1. Pt2S2SeTe (P3m1): rev-vdW-DF2 cell parameter a 3.772 Å, c-axis lattice parameter 9.745 Å
2. trigonal ordered Hf₀.₅Zr₀.₅S₀.₅Se₁.₅ (P3m1), neutral S vacancy, (0001) biaxial strain ε = +0.75%, 24-atom cell, relative to the pure elements: PBE+D3(BJ) energy of formation 4.02 eV
3. orthorhombic AlFeF₅ (100) surface (Immm), 7.2 Å thick film: GGA-PBE average distance from each atom to its closest neighbor 1.820 Å, extent of the slab's atomic coordinates along the surface normal 5.784 Å, smallest interatomic separation 1.722 Å
4. monoclinic Cu₅In₃O₄ (P2), neutral H interstitial, 24-atom simulation cell, with respect to the elemental phases: GGA-PBE energy of formation -0.10 eV
5. LaIn3 (Pm-3m), (111) surface, 11.1 Å film: GGA-PBE mean density of states in a window of roughly ±0.2 eV centred on E_F 0.558 states/eV per atom
6. orthorhombic Cu₂GeSe₃ (100) surface, 6.0 Å thick film: MACE-MPA-0 (machine-learned potential) surface energy γ 0.30 J m⁻²
7. monoclinic AlGaY₃N₅ (Cm), neutral Y vacancy (site 3 of 3), 30-atom simulation cell, with respect to the elemental phases: PET-OMat-S (machine-learned potential) energy of formation 7.35 eV
8. tetragonal AlIn₂NSb₂ (100) surface (I4̄m2), 4.1 Å thick film: r²SCAN (remark: doubtful: it includes the strain energy of another functional's geometry) surface energy γ 0.40 J m⁻²